According to optB88-vdW//r2SCAN+rVV10, the reaction Si-H* + BuSH → Si-SBu* + H2 (BuSH = butanethiol) on α-cristobalite SiO2(101) with 4.9 Si-H per nm² (1.63 nm² cell) (remark: r2SCAN+rVV10 missed its lab check on barriers) has an activation energy E_a referenced to the adsorbed state of 2.02 eV and an apparent barrier (transition state vs. separated reactants) of 1.46 eV.